Calculated properties

[r2SCAN] In1 Ni8 Sn2 (Immm), neutral nickel monovacancy (11-fold site), 33-atom host supercell: mean outward relaxation of the nearest neighbours around the defect = -0.008 Å, greatest distance moved by any host atom = 0.176 Å
[MS-PBEl] NbVGe2Sb2 (P4mm), Zr substituting for Nb, 1 in 4: DOS within ~0.4 eV of EF = 0.314 states/eV per atom